DFT results

two-atom system of uncharged V and Cs in free space, lowest electronic state found, relative to the separated-atom limit / scalar-relativistic MP2 (remark: not checked against measurements) / V(r = 1.8 Å): 7.234 eV / V(r = 2 Å): 2.992 eV
two-atom system of uncharged Li and Rh in free space, lowest electronic state found, relative to the separated-atom limit / scalar-relativistic PBE0 (remark: not checked against measurements) / V(r = 1.4 Å): 2.708 eV / V(r = 1.5 Å): 1.459 eV / V(r = 1.6 Å): 0.504 eV / V(r = 1.8 Å): -0.641 eV / V(r = 2 Å): -1.223 eV
two-atom system of uncharged Li and Zr in free space, lowest electronic state found, relative to the separated-atom limit / scalar-relativistic MP2 (remark: not checked against measurements) / V(r = 0.8 Å): 70.43 eV / V(r = 0.9 Å): 46.17 eV / V(r = 1 Å): 30.27 eV / V(r = 1.1 Å): 19.83 eV / V(r = 1.2 Å): 13.09 eV / V(r = 1.3 Å): 8.824 eV
two-atom system of uncharged Be and Sb in free space, lowest electronic state found, relative to the separated-atom limit / scalar-relativistic LDA (remark: not checked against measurements) / V(r = 0.9 Å): 64.71 eV / V(r = 1 Å): 42.40 eV / V(r = 1.1 Å): 28.38 eV / V(r = 1.2 Å): 19.11 eV / V(r = 1.3 Å): 12.75 eV / V(r = 1.4 Å): 8.295 eV
two-atom system of uncharged Fe and Ru in free space, lowest electronic state found, relative to the separated-atom limit / scalar-relativistic Hartree-Fock (remark: not checked against measurements) / V(r = 0.6 Å): 1001.5 eV / V(r = 0.7 Å): 538.8 eV / V(r = 0.8 Å): 303.2 eV / V(r = 0.9 Å): 178.6 eV / V(r = 1 Å): 108.8 eV / V(r = 1.1 Å): 67.47 eV
two-atom system of uncharged As and Sb in free space, lowest electronic state found, relative to the separated-atom limit / scalar-relativistic ωB97M-V (remark: not checked against measurements) / V(r = 0.3 Å): 10075.7 eV / V(r = 0.35 Å): 6813.6 eV / V(r = 0.4 Å): 4817.8 eV / V(r = 0.45 Å): 3393.8 eV / V(r = 0.5 Å): 2439.4 eV / V(r = 0.6 Å): 1368.8 eV
two-atom system of uncharged Be and Ir in free space, lowest electronic state found, relative to the separated-atom limit / scalar-relativistic LDA (remark: not checked against measurements) / V(r = 0.15 Å): 8962.7 eV / V(r = 0.2 Å): 4939.2 eV / V(r = 0.25 Å): 3013.7 eV / V(r = 0.3 Å): 1973.3 eV / V(r = 0.35 Å): 1343.5 eV / V(r = 0.4 Å): 936.6 eV
two-atom system of uncharged Pd and Ta in free space, lowest electronic state found, relative to the separated-atom limit / scalar-relativistic MP2 (remark: not checked against measurements) / V(r = 0.9 Å): 380.3 eV / V(r = 1 Å): 227.5 eV
an isolated pair of neutral S and Pb atoms, lowest electronic state found, relative to the separate atoms / scalar-relativistic LDA (remark: not checked against measurements; lacks spin-orbit coupling, which matters here) / V(r = 1.6 Å): 7.068 eV / V(r = 1.8 Å): -1.245 eV / V(r = 2 Å): -4.712 eV / V(r = 2.2 Å): -5.798 eV
two-atom system of uncharged Ar and Bi in free space, lowest electronic state found, relative to the separated-atom limit / scalar-relativistic r2SCAN (remark: not checked against measurements; lacks spin-orbit coupling, which matters here) / V(r = 1 Å): 193.6 eV / V(r = 1.1 Å): 132.3 eV / V(r = 1.2 Å): 91.51 eV / V(r = 1.3 Å): 63.65 eV / V(r = 1.4 Å): 44.35 eV / V(r = 1.5 Å): 30.96 eV
an isolated pair of neutral Ga and Kr atoms, lowest electronic state found, relative to the separate atoms / scalar-relativistic Hartree-Fock (remark: not checked against measurements) / V(r = 2 Å): 4.104 eV / V(r = 2.2 Å): 2.331 eV / V(r = 2.4 Å): 1.360 eV / V(r = 2.6 Å): 0.803 eV / V(r = 2.8 Å): 0.475 eV / V(r = 3 Å): 0.279 eV
two-atom system of uncharged Ga and Xe in free space, lowest electronic state found, relative to the separated-atom limit / scalar-relativistic Hartree-Fock (remark: not checked against measurements) / V(r = 1.3 Å): 60.14 eV / V(r = 1.4 Å): 42.53 eV / V(r = 1.5 Å): 30.37 eV / V(r = 1.6 Å): 21.85 eV / V(r = 1.8 Å): 11.56 eV / V(r = 2 Å): 6.308 eV
two-atom system of uncharged Zr and Ba in free space, lowest electronic state found, relative to the separated-atom limit / scalar-relativistic PBE0 (remark: not checked against measurements) / V(r = 0.8 Å): 636.8 eV / V(r = 0.9 Å): 410.5 eV / V(r = 1 Å): 273.8 eV / V(r = 1.1 Å): 185.2 eV / V(r = 1.2 Å): 125.8 eV / V(r = 1.3 Å): 86.02 eV
two-atom system of uncharged Zn and Tl in free space, lowest electronic state found, relative to the separated-atom limit / scalar-relativistic MP2 (remark: not checked against measurements) / V(r = 0.8 Å): 519.6 eV / V(r = 0.9 Å): 323.0 eV / V(r = 1 Å): 205.5 eV
two-atom system of uncharged Cl and Ti in free space, lowest electronic state found, relative to the separated-atom limit / scalar-relativistic LDA (remark: not checked against measurements) / V(r = 1.8 Å): -3.721 eV / V(r = 2 Å): -5.124 eV
two-atom system of uncharged F and Cu in free space, lowest electronic state found, relative to the separated-atom limit / scalar-relativistic LDA (remark: not checked against measurements) / V(r = 0.45 Å): 685.2 eV / V(r = 0.5 Å): 487.7 eV / V(r = 0.6 Å): 262.8 eV / V(r = 0.7 Å): 150.4 eV / V(r = 0.8 Å): 88.23 eV / V(r = 0.9 Å): 50.67 eV
two-atom system of uncharged Be and W in free space, lowest electronic state found, relative to the separated-atom limit / scalar-relativistic LDA (remark: not checked against measurements) / V(r = 0.45 Å): 645.6 eV / V(r = 0.5 Å): 470.2 eV / V(r = 0.6 Å): 263.8 eV
Cd–Cd pair (neutral atoms, isolated), lowest electronic state found, relative to the separated-atom limit / scalar-relativistic PBE0 (remark: not checked against measurements) / V(r = 0.8 Å): 643.1 eV / V(r = 0.9 Å): 406.6 eV / V(r = 1 Å): 263.8 eV / V(r = 1.1 Å): 174.1 eV / V(r = 1.2 Å): 115.9 eV / V(r = 1.3 Å): 76.77 eV
an isolated pair of neutral Hg and Pb atoms, lowest electronic state found, relative to the separate atoms / scalar-relativistic MP2 (remark: not checked against measurements) / V(r = 0.9 Å): 660.2 eV / V(r = 1 Å): 417.4 eV / V(r = 1.1 Å): 269.6 eV
two-atom system of uncharged O and Cd in free space, lowest electronic state found, relative to the separated-atom limit / scalar-relativistic Hartree-Fock (remark: not checked against measurements) / V(r = 0.5 Å): 781.7 eV / V(r = 0.6 Å): 429.7 eV / V(r = 0.7 Å): 247.8 eV / V(r = 0.8 Å): 149.4 eV / V(r = 0.9 Å): 92.71 eV / V(r = 1 Å): 58.32 eV
an isolated pair of neutral Ni and Ge atoms, lowest electronic state found, relative to the separate atoms / scalar-relativistic PBE0 (remark: not checked against measurements) / V(r = 2 Å): -2.045 eV
an isolated pair of neutral He and Si atoms, lowest electronic state found, relative to the separate atoms / scalar-relativistic r2SCAN (remark: not checked against measurements) / V(r = 0.05 Å): 5835.7 eV / V(r = 0.07 Å): 3751.7 eV / V(r = 0.1 Å): 2257.7 eV / V(r = 0.125 Å): 1595.6 eV / V(r = 0.15 Å): 1178.0 eV / V(r = 0.2 Å): 705.9 eV
two-atom system of uncharged Si and Rh in free space, lowest electronic state found, relative to the separated-atom limit / scalar-relativistic Hartree-Fock (remark: not checked against measurements) / V(r = 1.1 Å): 61.83 eV / V(r = 1.2 Å): 37.92 eV / V(r = 1.3 Å): 23.11 eV / V(r = 1.4 Å): 13.92 eV / V(r = 1.5 Å): 8.211 eV / V(r = 1.6 Å): 4.698 eV
an isolated pair of neutral Zn and Au atoms, lowest electronic state found, relative to the separate atoms / scalar-relativistic LDA (remark: not checked against measurements) / V(r = 0.35 Å): 8231.1 eV / V(r = 0.4 Å): 5614.0 eV / V(r = 0.45 Å): 3959.8 eV / V(r = 0.5 Å): 2845.5 eV / V(r = 0.6 Å): 1493.5 eV / V(r = 0.7 Å): 823.0 eV